| compound | space group | method | contrast of the mask's dense lines [%] | mask's difference in best focus between two pitches [nm] |
|---|---|---|---|---|
| B2 RhGa | Pm-3m | Meep, on r²SCAN | 98.3 | 5.9 |
| TbDy2Ru | Pnma, no. 62 | Meep, on r²SCAN | 94.1 | 13.0 |